NaH2N (Pmmn, no. 59) by GGA-PBEsol -> static relative permittivity 23.2
BiLiNa2 (P63/mmc, no. 194) by r²SCAN -> electron band mass 0.08 m₀
Si2CGe (P3m1, no. 156), +2.4% biaxial strain in (0001), no Poisson relaxation by r²SCAN (remark: doubtful) -> out-of-plane (c-axis) ρλ product 91.78 10⁻¹⁶ Ω m²
SnNbS2Se2 (P-3m1, no. 164) by HSE -> mean density of states in a window of roughly ±0.2 eV centred on EF 0.323 states/eV per atom
CuTl2PSe2 (I-4m2) by GGA-PBEsol -> elastic tensor component C33 70.45 GPa, elastic tensor component C44 29.72 GPa, Poisson's ratio νH in the Hill approximation 0.333, longitudinal wave velocity of the polycrystalline aggregate 3.435 km/s, polycrystalline shear wave velocity 1.718 km/s, θD^el 194.2 K
GaCu2Ag (P4/mmm, no. 123) by GGA-PBEsol (remark: doubtful: differences from other cells or methods may come from unequal k-meshes, smearings or other settings) -> minimum optical phonon frequency ω_min at the Γ point (imaginary modes negative) 84.97 cm⁻¹
In3Ga2AlSb6 (P3m1) by r²SCAN -> mass density 5.353 g/cc, average nearest-neighbor distance 2.728 Å, lattice parameter a 4.476 Å, length of lattice vector c 22.20 Å, average nearest-neighbor distance at the 4-coordinate Sb site 2.754 Å
GaLaAlCa (F-43m, no. 216), at the lattice parameters of CaMgLaGa by HSE -> computed band-gap energy 0.00 eV
CuMg3Ca2 (R-3m, no. 166) by PET-OMAD-S (machine-learned potential) -> polycrystalline shear modulus in the Voigt-Reuss-Hill approximation 18.43 GPa, E_Hill 46.88 GPa, elastic tensor component C11 59.42 GPa, elastic tensor component C12 24.38 GPa, elastic tensor component C13 19.51 GPa, elastic tensor component C33 62.13 GPa
GaHg2CuSe4 (I-42m, no. 121) by N12 -> volume 25.4 Å^3/atom
Ir2B3 (P63/mmc) by PET-OMat-S (machine-learned potential) -> volume 10.1 Å^3/atom
La2Pd2GeAs (P-6m2), at 4 GPa by GGA-PBEsol -> mean density of states in a window of roughly ±0.2 eV centred on EF 0.591 states/eV per atom
ScBa2O4 (I4/mmm, no. 139) by GGA-PBEsol -> E_f -2.84 eV/atom
ReWTa4 (P4/mmm, no. 123) by vdW-DF3-opt1 -> minimum optical phonon frequency ω_min at the Γ point (imaginary modes negative) 73.79 cm⁻¹
Ca2GeS3 (P-3m1, no. 164) by PET-MAD-S 1.6 (machine-learned potential) -> elastic tensor component C44 50.11 GPa, Poisson's ratio νH in the Hill approximation 0.227, longitudinal wave velocity of the polycrystalline aggregate 6.121 km/s, polycrystalline shear wave velocity 3.637 km/s, θD^el 424.9 K
ZrNa2O3 (C2/c, no. 15) by r²SCAN (remark: without LO-TO splitting) -> top zone-centre optical mode 717 cm⁻¹